Crystal; Symmetry; System; Theory; Result; experiment
Bi4AsPSe3S; Cm; -; PET-OMAD-S (machine-learned potential); V/N 25.8 Å³ per atom; -
Ga2NAs; R3m; at 6 GPa; r2SCAN meta-GGA; "density of states within about 0.2 eV of the Fermi energy 0.103 states/eV per atom; (ρλ)_avg over directions 54.29 10⁻¹⁶ Ω m²; in-plane ρλ product 43.91 10⁻¹⁶ Ω m²"; -
ordered Mg0.5Cd0.5O; R3m; (0001) plane strained biaxially by +2.4%; PET-OMat-S (machine-learned potential); "energy difference ΔE with respect to the unstrained lattice 8.341 meV per atom; average of the two in-plane principal stresses (tension taken as positive) 3.713 GPa"; -
Sn2AgCuSc2S6; Cm; +2% strain along [100], no Poisson relaxation; LDA+U; theoretical bandgap 0.91 eV; -
SnPtPd2; P4/mmm; -; DFT (PBEsol); "density of states within about 0.2 eV of the Fermi energy 0.261 states/eV per atom; Fermi velocity averaged over the Fermi surface 3.022 10⁵ m/s; shear modulus (VRH average) 71.45 GPa; modulus of elasticity (Hill average) 191.1 GPa; elastic tensor component C11 266.4 GPa; elastic tensor component C12 172.8 GPa"; -
Ga5InN6; P3m1; -; r2SCANh; theoretical smallest direct gap 1.868 eV; -
3C-SiC; F-43m; +1% biaxial strain in the (111) plane; CAM-B3LYP; theoretical bandgap 5.42 eV; unstrained SiC (β, sphalerite, F-43m): band gap 2.3 eV (298 K)
LaHfBiO6; P312; -; HSE06 hybrid DFT; "ρ 7.626 g/cm3; avg. NN distance rNN 2.132 angstrom; lattice parameter along the a axis 5.506 angstrom; c 5.163 angstrom; ⟨dNN⟩ (Hf site, 6-fold coordination) 2.092 angstrom"; -
B2NP; P-4m2; (110) plane strained biaxially by +1.2%; DFT-LDA; V/N 8.5 Å³ per atom; -
hcp rhodium metal; -; -; PET-OMAD-S (machine-learned potential); "shear modulus (VRH average) 133.5 GPa; modulus of elasticity (Hill average) 348.7 GPa; elastic tensor component C11 513.8 GPa; elastic tensor component C12 164.9 GPa; elastic tensor component C13 216.7 GPa; elastic tensor component C33 477.2 GPa"; Rh (Fm-3m): shear modulus 153 GPa, Young's modulus 378.93 GPa (polycrystal, 298 K)
BiSc2NaO6; R3; -; MACE-MPA-0 (machine-learned potential); lowest optical phonon frequency at Γ (imaginary shown as negative) 146.9 cm^-1; -
AlHf2Si2; Immm; -; WC; density of states within about 0.2 eV of the Fermi energy 0.411 states/eV per atom; -